{"compound": "Al2GaIn3N6", "space_group": "Cm, monoclinic", "method": "PET-OMat-S (machine-learned potential)", "remark": "without LO-TO splitting", "top optical phonon [cm-1]": 683}